| crystal | case | functional | remark | result |
|---|---|---|---|---|
| van der Waals stack of 5 WS$_{2}$ sheets in the order AbA, BaB, AcA, CbC, BcB | stacking listed bottom to top, anions in uppercase | HSE06 on r2SCAN+rVV10 geometries | not checked against measurements | atom-averaged electrostatic potential of layer 2 minus that of layer 1 (counting from the bottom) 6.4 mV; atom-averaged electrostatic potential of layer 3 minus that of layer 2 (counting from the bottom) -49.0 mV; atom-averaged electrostatic potential of layer 4 minus that of layer 3 (counting from the bottom) -50.2 mV; atom-averaged electrostatic potential of layer 5 minus that of layer 4 (counting from the bottom) -6.8 mV |
| a 5-layer stack of BN in Ab Ca Ab Ba Ab stacking | sites lettered from the bottom, anions in capitals | HSE06 on r2SCAN+rVV10 geometries | not checked against measurements | atom-averaged electrostatic potential of layer 2 minus that of layer 1 (counting from the bottom) -88.0 mV; atom-averaged electrostatic potential of layer 3 minus that of layer 2 (counting from the bottom) 114.0 mV; atom-averaged electrostatic potential of layer 4 minus that of layer 3 (counting from the bottom) 2.5 mV; atom-averaged electrostatic potential of layer 5 minus that of layer 4 (counting from the bottom) -21.9 mV |
| a 5-layer stack of WSe2 in AbA BcB CbC AcA CbC stacking | sites lettered from the bottom, anions in capitals | LDA | not checked against measurements | atom-averaged electrostatic potential of layer 2 minus that of layer 1 (counting from the bottom) -50.8 mV; atom-averaged electrostatic potential of layer 3 minus that of layer 2 (counting from the bottom) -0.3 mV; atom-averaged electrostatic potential of layer 4 minus that of layer 3 (counting from the bottom) 62.1 mV; atom-averaged electrostatic potential of layer 5 minus that of layer 4 (counting from the bottom) -75.8 mV |
| a 4-layer stack of MoSe2 in AbA BcB CbC AcA stacking | sites lettered from the bottom, anions in capitals | r2SCAN+rVV10 | not checked against measurements | atom-averaged electrostatic potential of layer 2 minus that of layer 1 (counting from the bottom) -40.0 mV; interlayer charge transfer (electrons moving from layer 1 up to layer 2) 1.41 ×10¹² cm⁻²; atom-averaged electrostatic potential of layer 3 minus that of layer 2 (counting from the bottom) 0.0 mV; interlayer charge transfer (electrons moving from layer 2 up to layer 3) 0.00 ×10¹² cm⁻²; atom-averaged electrostatic potential of layer 4 minus that of layer 3 (counting from the bottom) 40.0 mV; interlayer charge transfer (electrons moving from layer 3 up to layer 4) -1.41 ×10¹² cm⁻² |
| 5-layer stack of MoS2 in AbA BcB CaC AcA CaC stacking | stacking listed bottom to top, anions in uppercase | LDA | not checked against measurements | atom-averaged electrostatic potential of layer 2 minus that of layer 1 (counting from the bottom) -68.5 mV; atom-averaged electrostatic potential of layer 3 minus that of layer 2 (counting from the bottom) -83.8 mV; atom-averaged electrostatic potential of layer 4 minus that of layer 3 (counting from the bottom) -2.6 mV; atom-averaged electrostatic potential of layer 5 minus that of layer 4 (counting from the bottom) -13.0 mV |